## C54 titanium digermanide in Fddd, #70
r²SCAN+rVV10 results
G: 95 GPa
Young's modulus: 228 GPa

## InAlN2 in Pna21, (110) surface
r²SCAN+rVV10 results
γ_surf: 2.10 J/m²